DFT results

Task: estimate the r2SCAN+rVV10 result for the (123) surface plane of AgCuHgGeTe4 in I-4.
Answer: surface energy 0.46 J/m²

Measurements on ZnSiP2 (I-42d) find a density of 3.35 g/cm³ (298 K, pycnometry).
Q: What does DFT-r2SCAN give for chalcopyrite ZnSiP2 in I-42d?
A: The ρ_calc is 3.41 g cm⁻³, the E_hull (compound itself excluded from the hull) is -156 meV atom⁻¹ and the atomisation energy per atom is 3.63 eV/atom.

Q: What does r2SCAN+U give for NiV2O6 in C2/m?
A: The B_0 is 64 GPa.

Q: What does DFT-HSE06 give for AgMg2InS4 in Cmmm?
A: The theoretical smallest direct band-gap energy E_g,dir is 0.73 eV.